Task: estimate the PBE+D3(BJ) result for a sheet of PtNiO4 in C2/m (2 layers).
Answer: electron affinity 6.79 eV